DFT results

We ran DFT (r2SCAN) on the Σ9 (111)/(-1-15)[1-10] asymmetric tilt grain boundary in fluorite CoSi2 and found that its shortest Co-Co distance is 2.35 Å, its shortest Co-Si distance is 2.19 Å and its shortest Si-Si distance is 2.41 Å.

When orthorhombic Co2 Si1 (space group Pnma) is calculated with rev-vdW-DF2 (remark: a lower electronic state may exist), the shortest Co-Co distance is 2.475 Å, the shortest Co-Si distance is 2.282 Å and the shortest Si-Si distance is 3.083 Å.

When the Σ5 (310) twin boundary in B20 CoSi is calculated with DFT (r2SCAN), the shortest Co-Co distance is 2.57 Å, the shortest Co-Si distance is 2.18 Å and the shortest Si-Si distance is 2.50 Å.